DFT results

## Ag2SnSiTe4 in P1, No. 1, +3% uniaxial strain along [010]
r²SCAN results
calculated smallest direct gap: 0.549 eV

## SrGe2I6 in C2/m, -1% biaxial strain in the (001) plane
GW (G0W0 from r2SCAN) results
calculated smallest direct gap: 3.538 eV